First-principles data

Formula	Space group	Functional	Remark	Hole mass (harmonic mean over directions) [m_e]
AuIn2LaO6	P-1, no. 2	PBEsol	doubtful	1.954
Ca2SrS3	P-3m1, no. 164	r2SCAN	-	0.537
IrZrLiSi	F-43m, no. 216	mTASK	-	0.624
CsLuTe2	R-3m	AM05	-	0.292